Calculated properties

With r2SCAN, we obtain for AuTaWO6 [C2221] a shear modulus of 40 GPa and a Young's modulus of 110 GPa. Measurements on Zn (P63/mmc) find a shear modulus of 42 GPa (polycrystal, 293 K). Measurements on Zn (hcp, P63/mmc) find a Young's modulus of 100 GPa. Calculations on rhombohedral zinc (Zn) [#166] with r²SCAN+rVV10 yield a shear modulus of 44 GPa and a Young's modulus of 112 GPa. Calculations on monoclinic Ni₃SiO₅ [#12] with r²SCAN+U yield a shear modulus of 93 GPa and a Young's modulus of 239 GPa. Calculations on hexagonal Sn₃BN₃ [#176] with r2SCAN yield a shear modulus of 28 GPa and a Young's modulus of 72 GPa. With r2SCAN, we obtain for BeGeO3 [P63cm] a shear modulus of 124 GPa and a Young's modulus of 306 GPa. With r2SCAN, we obtain for tetragonal La₂YO₃TeI [#129] a shear modulus of 24 GPa and a Young's modulus of 60 GPa. With r2SCAN, we obtain for delafossite CuScO2 [R-3m] a shear modulus of 49 GPa and a Young's modulus of 134 GPa. Calculations on tetragonal Rb₂MgHfO₂F₄ [#123] with r2SCAN yield a shear modulus of 69 GPa and a Young's modulus of 171 GPa. With r²SCAN+rVV10, we obtain for orthorhombic lithium indium oxide (LiInO₂) [#62] a shear modulus of 63 GPa and a Young's modulus of 163 GPa. Calculations on orthorhombic BaPdSe₂ [#63] with r2SCAN yield a shear modulus of 18 GPa and a Young's modulus of 46 GPa. With PBEsol, we obtain for Pr2TbTaN4 [C2/c] a shear modulus of 116 GPa and a Young's modulus of 286 GPa. With r2SCAN, we obtain for monoclinic Hf₂Ta₃C₅ [#12] a shear modulus of 222 GPa and a Young's modulus of 534 GPa. Calculations on Zr2Si [I4/mcm] with r2SCAN yield a shear modulus of 96 GPa and a Young's modulus of 232 GPa. Calculations on cubic Zr₄Pd₃CuSn₄ [#215] with r2SCAN yield a shear modulus of 60 GPa and a Young's modulus of 156 GPa. Calculations on tetragonal Na₂(BH₄)Cl [#88] with r²SCAN+rVV10 yield a shear modulus of 16 GPa and a Young's modulus of 40 GPa. With r2SCAN, we obtain for LiCo2Ge [Fm-3m] a shear modulus of 105 GPa and a Young's modulus of 248 GPa. With r2SCAN, we obtain for tetragonal ThNiAuGaAl [#129] a shear modulus of 42 GPa and a Young's modulus of 115 GPa. Calculations on trigonal Ga₂SiS₂ [#164] with r²SCAN+D4 yield a shear modulus of 25 GPa and a Young's modulus of 61 GPa. Calculations on hexagonal ErCu₂Al₃ [#191] with r2SCAN yield a shear modulus of 80 GPa and a Young's modulus of 193 GPa. Calculations on Zn2InGa2As3Te2 [Imm2] with r²SCAN+rVV10 yield a shear modulus of 33 GPa and a Young's modulus of 83 GPa. Calculations on orthorhombic indium(I) chloride (InCl) [#63] with r²SCAN+rVV10 yield a shear modulus of 9 GPa and a Young's modulus of 23 GPa. Calculations on Ru3IrGa3Si2 [I4mm] with r2SCAN yield a shear modulus of 67 GPa and a Young's modulus of 182 GPa. Calculations on Mo2Pd [C2/m] with r2SCAN yield a shear modulus of 82 GPa and a Young's modulus of 219 GPa. With PBEsol, we obtain for tetragonal ordered Cs₀.₇₅K₀.₂₅RaBiTeO₆ [#111] a shear modulus of 62 GPa and a Young's modulus of 158 GPa. With r2SCAN, we obtain for VRu3 [C2/m] a shear modulus of 49 GPa and a Young's modulus of 139 GPa. Calculations on orthorhombic AgHgRu₂O₇ [#74] with r2SCAN yield a shear modulus of 85 GPa and a Young's modulus of 220 GPa. With r²SCAN+U, we obtain for rhombohedral MgNiPt₃O₈ [#166] a shear modulus of 56 GPa and a Young's modulus of 141 GPa. Calculations on AgMo2O7 [P-1] with r²SCAN+U yield a shear modulus of 19 GPa and a Young's modulus of 50 GPa. Calculations on orthorhombic Ni₅N [#65] with r2SCAN yield a shear modulus of 74 GPa and a Young's modulus of 199 GPa. Calculations on tetragonal Ta₂RuAu [#123] with r2SCAN yield a shear modulus of 60 GPa and a Young's modulus of 166 GPa. Calculations on Nd3TaN4 [C2/c] with r2SCAN yield a shear modulus of 94 GPa and a Young's modulus of 236 GPa. With r2SCAN, we obtain for monoclinic PdAuBi₃ [#11] a shear modulus of 13 GPa and a Young's modulus of 35 GPa.